Computed values

Compound  Space group  System  Theory  Remark  Result
Si<sub>3</sub>As<sub>3</sub>N  P6<sub>3</sub>/m, hexagonal  +3% biaxial strain in the (0001) plane, other dimensions held  r2SCAN meta-GGA  -  E(ε) − E(0) 20.37 meV per atom; average of the two in-plane principal stresses (tension taken as positive) 5.039 GPa
Sr2HfTiO6  Fm-3m  -2.4% uniaxial strain along [001]  DFT (PBE)  -  E(ε) − E(0) 7.623 meV per atom; axial stress under uniaxial loading (tensile positive) -7.787 GPa
ZrTiS<sub>2</sub>Se<sub>2</sub>  Pm, monoclinic  +2.4% biaxial strain in the (100) plane, other dimensions held  PBE+D3(BJ)  -  E(ε) − E(0) 9.372 meV per atom; average of the two in-plane principal stresses (tension taken as positive) 3.273 GPa
PdNi9Al2  P4/mmm  -3% biaxial strain in the (001) plane, other dimensions held  PET-OMat-S (machine-learned potential)  -  E(ε) − E(0) 28.52 meV per atom; average of the two in-plane principal stresses (tension taken as positive) -14.53 GPa
ordered Mg<sub>0.75</sub>Zn<sub>0.25</sub>O  C2/m, monoclinic  +1.5% biaxial strain in the (001) plane  DFT (PBE)  -  E(ε) − E(0) 3.712 meV per atom; average of the two in-plane principal stresses (tension taken as positive) 4.194 GPa
TiPdSi<sub>2</sub>  Pmc2<sub>1</sub>, orthorhombic  -3.6% uniaxial strain along [001], other dimensions held  SevenNet-l3i5 (machine-learned potential)  doubtful: it relaxed to a cell whose proportions differ from the given one's by over 8%  E(ε) − E(0) 8.804 meV per atom; axial stress under uniaxial loading (tensile positive) -5.223 GPa
ordered Ge<sub>0.25</sub>Si<sub>0.75</sub>O<sub>2</sub>  Pmmm, orthorhombic  +1.5% shear strain between [001] and [100]  SevenNet-l3i5 (machine-learned potential)  -  E(ε) − E(0) 1.003 meV per atom; shearing stress 2.544 GPa
Ni4GeSi3  Pm  +1.6% biaxial strain in the (001) plane  GFN1-xTB (tight binding)  doubtful: it relaxed to a cell whose proportions differ from the given one's by over 8%  E(ε) − E(0) 2.830 meV per atom; average of the two in-plane principal stresses (tension taken as positive) 2.045 GPa